r2SCAN+rVV10 predicts that lone yttrium adatom on suspended monolayer 1H-MoTe<sub>2</sub> with one oxygen dopant replacing an Te atom of the upper face (adsorbed from below) (remark: this method missed its lab check) has a height above the mid-plane of the sheet of -3.78 angstrom. r2SCAN+rVV10 predicts that one Cr atom on free-standing monolayer 1H-MoS2 with one S vacancy in the upper face, at 2% biaxial tension (at the transition state for passing through) (remark: the top is a crossing of two electronic states) has a height above the mid-plane of the sheet of -0.71 angstrom, a Q<sub>B</sub>(Cr) of 0.78 e, a m<sub>Hirshfeld</sub>(Cr) of 2.06 μ_B, a net spin moment of 0.0 μ_B, a shortest Cr-S distance of 2.16 angstrom and a shortest Cr-Mo distance of 2.21 angstrom. r2SCAN+rVV10 gives one Ga atom on free-standing monolayer 1H-WSe2 with O in place of one Se of the upper face (where it lands from above) (remark: this method missed its lab check) a height above the mid-plane of the sheet of 3.01 angstrom. r2SCAN+rVV10 predicts that lone hafnium adatom on suspended monolayer 1H-MoSe<sub>2</sub> with one oxygen dopant replacing an Se atom of the upper face (adsorbed from below) (remark: this method missed its lab check) has a height above the mid-plane of the sheet of -2.61 angstrom. r2SCAN+rVV10 gives one He atom on free-standing monolayer 1H-WS2 with a vacancy of one W and three of its S neighbours (cut from the upper face) (in its physisorption well on the upper side) (remark: the defect has reconstructed, with an atom moved to another site) a height above the sheet's mid-plane of 3.71 angstrom, a distance to the centre of the defect measured parallel to the sheet of 0.80 angstrom, a Bader effective charge of He of -0.01 e, a distance from the guest He to the nearest S atom in the sheet of 3.54 angstrom, a largest shift in position of a sheet atom of 0.01 angstrom and a total magnetic moment of 0.00 μ_B.